{"formula": "AlZnLa₃O₇", "sg": "#173", "case": "(11-20) facet", "xc": "DFT-r2SCAN", "remark": "on (11−20), C next to La, H to La and O", "r2SCAN activation energy for CH₄ dissociation from the gas phase [eV]": 0.68, "r2SCAN activation energy for dissociation of adsorbed CH₄ [eV]": 0.94, "transition-state (TS) energy for CH₄ splitting at the r2SCAN level [eV]": 0.68}
{"formula": "Ni₇Si", "sg": "#225", "case": "(111) facet", "xc": "DFT-r2SCAN", "remark": "on the Ni side of (111), next to Ni", "r2SCAN activation energy for CH₄ dissociation from the gas phase [eV]": 0.84, "E_FS(CH₄ dissociation, adjacent fragments, r²SCAN) [eV]": 0.05, "transition-state (TS) energy for CH₄ splitting at the r2SCAN level [eV]": 0.84}
{"formula": "TiAlLa₃S₇", "sg": "#173", "case": "(10-10) facet", "xc": "DFT-r2SCAN", "remark": "on (10−10), C next to La, H to S", "r2SCAN activation energy for CH₄ dissociation from the gas phase [eV]": 1.12, "r2SCAN activation energy for dissociation of adsorbed CH₄ [eV]": 1.39, "transition-state (TS) energy for CH₄ splitting at the r2SCAN level [eV]": 1.12, "E_FS(CH₄ dissociation, adjacent fragments, r²SCAN) [eV]": 1.02}
{"formula": "AlGa₃Sb₄", "sg": "#215", "case": "(100) facet", "xc": "DFT-r2SCAN", "remark": "on (100), C next to Ga, H to Sb", "r2SCAN activation energy for CH₄ dissociation from the gas phase [eV]": 2, "E_FS(CH₄ dissociation, adjacent fragments, r²SCAN) [eV]": 0.44, "transition-state (TS) energy for CH₄ splitting at the r2SCAN level [eV]": 2.00}
{"formula": "NiTh₂La", "sg": "#62", "case": "(010) facet", "xc": "DFT-r2SCAN", "remark": "on (010), next to Th", "r2SCAN activation energy for CH₄ dissociation from the gas phase [eV]": 0.70, "r2SCAN activation energy for dissociation of adsorbed CH₄ [eV]": 0.80, "transition-state (TS) energy for CH₄ splitting at the r2SCAN level [eV]": 0.70}
{"formula": "RuY₂Li", "sg": "#127", "case": "(101) facet", "xc": "DFT-r2SCAN", "remark": "on (101), next to Y", "r2SCAN activation energy for CH₄ dissociation from the gas phase [eV]": 0.86, "r2SCAN activation energy for dissociation of adsorbed CH₄ [eV]": 0.93, "transition-state (TS) energy for CH₄ splitting at the r2SCAN level [eV]": 0.86}
{"formula": "Hf2Ir2SnTe", "sg": "P-4m2", "case": "(112) surface", "xc": "DFT-r2SCAN", "remark": "on (112), C next to Hf, H to Hf and Ir", "r2SCAN activation energy for CH₄ dissociation from the gas phase [eV]": 0.25, "r2SCAN activation energy for dissociation of adsorbed CH₄ [eV]": 0.56, "transition-state (TS) energy for CH₄ splitting at the r2SCAN level [eV]": 0.25}
{"formula": "Mg8Rh3IrCu12", "sg": "R-3m", "case": "(02-21) surface", "xc": "DFT-r2SCAN", "remark": "on (02−21), C next to Mg and Rh, H to Rh", "r2SCAN activation energy for CH₄ dissociation from the gas phase [eV]": 1.01, "r2SCAN activation energy for dissociation of adsorbed CH₄ [eV]": 1.10, "transition-state (TS) energy for CH₄ splitting at the r2SCAN level [eV]": 1.01}
{"formula": "Sc15Hf7Al13C28", "sg": "R3", "case": "(0001) surface", "xc": "DFT-r2SCAN", "remark": "on the HfAl6 side of (0001), C next to Hf, H to C and Hf", "r2SCAN activation energy for CH₄ dissociation from the gas phase [eV]": 0.71, "r2SCAN activation energy for dissociation of adsorbed CH₄ [eV]": 1.05, "transition-state (TS) energy for CH₄ splitting at the r2SCAN level [eV]": 0.71}
{"formula": "Sc5Bi3", "sg": "P63/mcm", "case": "(0001) surface", "xc": "DFT-r2SCAN", "remark": "on (0001), next to Sc", "r2SCAN activation energy for CH₄ dissociation from the gas phase [eV]": 0.63, "r2SCAN activation energy for dissociation of adsorbed CH₄ [eV]": 0.96, "transition-state (TS) energy for CH₄ splitting at the r2SCAN level [eV]": 0.63, "E_FS(CH₄ dissociation, adjacent fragments, r²SCAN) [eV]": -0.70}
{"formula": "Cu₅RhSr₆As₆", "sg": "#189", "case": "(11-22) facet", "xc": "DFT-r2SCAN", "remark": "on the RhCu2As3 side of (11−22), C next to Rh and Sr, H to Rh", "r2SCAN activation energy for CH₄ dissociation from the gas phase [eV]": 0.29, "r2SCAN activation energy for dissociation of adsorbed CH₄ [eV]": 0.48, "transition-state (TS) energy for CH₄ splitting at the r2SCAN level [eV]": 0.29}